With r2SCAN with HSE06 band edges, we obtain for a Li self-interstitial in lithium hexafluoroantimonate [R-3, no. 148] (in the growth limit that most favours this defect) (remark: further charges may be stable) a formation energy at the VBM for charge state +1 of -4.74 eV and a formation energy at the VBM for charge state 0 of 1.73 eV.